Calculated properties

formula, symmetry, case, functional, remark, result
the reaction Rh(cyclo[CH2CH2CHCHCH2CHCHCH])* → Rh* + cyclo[CH2CH2CHCHCH2CHCHCH]* on Rh(100), -, -, rev-vdW-DF2, this method missed its lab check; DFT didn't follow the whole path, forward activation barrier from the adsorbed reactant 0.99 eV
cubic boron nitride, -, "antisite B on the N sublattice, charge 0, spin 1, about Cs symmetry, nucleus: B with 3 N at 1.55 to 1.58 Å and 1 B at 1.59 Å, 1.59 Å from the atom with the most spin", r2SCAN on HSE06 geometries, the ground state is unsure, e²qQ/h for ¹¹B -2.34 MHz; Voronoi spin population of the atom 0.014 electrons
second transition state in the aqueous oxidation of the Si-Si bond of SiF3-Si(GeH3)3 (a cluster model of SiGe) by peracetic acid, -, "3 further explicit waters, etchant at 1 mol/L, multistep oxidation; at this point: Si-O forms, Si-Si breaks, O-O breaks and H transfer", B3LYP-D4/C-PCM, -, Si–Si_LG distance (LG: leaving group) 2.419 Å; imaginary frequency magnitude 420 cm^-1
amorphous In-Ga-Zn oxide (In:Ga:Zn = 2:1:2), -, "Zn atom (bonded to 4 O; 3.17 Å from the defect) at interstitial H (charge -1; as a hydroxyl; nearest metals Zn at 2.6 Å, Zn at 2.7 Å, In at 2.7 Å, Ga at 3.0 Å and Zn at 3.2 Å)", HSE06 on r2SCAN geometries, "such values missed their lab check; a learned potential made the glass; it may ionize in a larger cell; metals trap two of the electrons, and in HSE06 such forms are almost never as stable as charge +1; includes a lasting rearrangement of the glass", ⁶⁷Zn quadrupolar coupling constant C_Q 21.3 MHz
an O vacancy with 2 N in place of 2 O beside it near the interface of amorphous Al2O3 on amorphous InGaZnO4, -, 2.4 Å into the amorphous InGaZnO4 from interface 1, HSE06, one site in one model; a nearby site is lower; a lower state of another sort isn't counted; a lower structure may be missing; involves a charge at which two N have bonded as N2 or its anion; the defect moves or rebonds away from this site; includes a wider rearrangement of the stack; not checked against measurements, "passivation energy relative to N2 and O2 molecular reservoirs (negative = exothermic), E_F at midgap of amorphous InGaZnO4 3.36 eV"
"fluorinated monoclinic HfO2(001), with 7.6 bridging F per nm²", -, "O atom (bonded to C) of intact adsorbed CO2, coverage 0.95 per nm²", r2SCAN ΔSCF on r2SCAN+rVV10 geometries, "its lab check passed, but had no case like this; one of several forms of this termination; the surface is metastable, as it has a lower form", O 1s BE shift from the substrate line (initial-state part only) 2.44 eV
4H-SiC, P63mc, "Nb on Si's site, 4H polytype, charge -1, spin 1, on the quasi-cubic site of Si, about C3v symmetry, nucleus: Nb with 5 C at 2.08 to 2.78 Å, part of the defect and with the most spin", HSE06, "transition-metal guests' couplings missed their lab check; much of the isotropic part may be the PAW potential's error; the PAW potential put a test molecule's isotropic part far off; the orbital term is left out, and may be large", ⁹³Nb HFC principal value (smallest in magnitude) -90.9 MHz; ⁹³Nb principal hyperfine coupling constant of intermediate magnitude -158 MHz; largest-magnitude principal value of the ⁹³Nb hyperfine tensor -158 MHz; core contribution to the ⁹³Nb Fermi contact term -31.2 MHz
amorphous Al2O3 slab carrying 7.2 F atoms per nm² of surface, -, "etch step *AlF2 + *O + HF(g) + H2O(g) → *AlF2-F + *O-H + H2O(g), where F is shared with Al (HF splitting its H-F bond over AlF2 and O, with H2O as the proton's relay), Al site starting with two Al–F bonds (1.65, 1.72 Å) and two Al–O bonds (1.79, 1.82 Å), 1.11 nm² periodic cell", r2SCAN+rVV10, "not checked against measurements; a better way to the gas may need less; one patch of a glass that a learned potential made; one site of one small amorphous model; other bonds change too; the surface is metastable, as it has a lower form", E_des of the gaseous product 1.16 eV
SiF2N(CH3)2* dissociation into N(CH3)2* and SiF2* on the Co/Si-terminated CoSi2(110) surface, -, -, RPBE//rev-vdW-DF2, not checked against measurements, energy of reaction with all species adsorbed separately 0.18 eV
m-zirconium oxide, -, "Si substituting for Zr paired with Nb substituting for Zr, lowest formation energy configuration for each q", r2SCAN, its two charges lie on unlike sites or axes; not checked against measurements, ε(+1/0) − E_v 3.47 eV; ∂(ε(+1/0) − E_VBM)/∂P 34 meV/GPa; ∂(E_CBM − ε(+1/0))/∂P -33 meV/GPa
"single Ta atom adsorbed on clean orthorhombic NiSi(010) (Pnma axes, b shortest)", -, -, RPBE, "the same calculation in r2SCAN+rVV10 missed its lab check on barriers; a lower route may have been missed; the adatom is metastable, as it's lower once it enters or rearranges the surface; it may sink or react before it hops; probably depends on the cell's size; the thin slab distorts; the surface is metastable, as it has a lower form", "ΔE_hop, easy direction 1.445 eV"
V_O in amorphous In-Ga-O (In:Ga = 1:5 at. ratio), -, "site-averaged (10 sites), O site coordinated by 1 In + 2 Ga", HSE06, a learned potential made the glass; not checked against measurements; the RPA puts such levels lower in energy, E_c − ε(+2/0) 0.39 eV; E_C − ε(+2/0) after any downhill hop in each charge state 0.05 eV